RPBE//r²SCAN+rVV10 gives the reaction As (adatom) + Si (top layer) → As (top layer) + Si (adatom) (incorporation of an adatom) on clean Si(001)-2×1 (2.36 nm² cell) (remark: not checked against measurements) a ΔE$_{inc}$ (negative if favourable) of -0.32 eV. r²SCAN+rVV10 predicts that the reaction Mg (adatom) + In (top layer) → Mg (top layer) + In (adatom) (incorporation of an adatom) on clean InN (11$\bar{2}$0) (1.40 nm² surface cell) (remark: not checked against measurements) has a ΔE$_{inc}$ (negative if favourable) of -1.21 eV.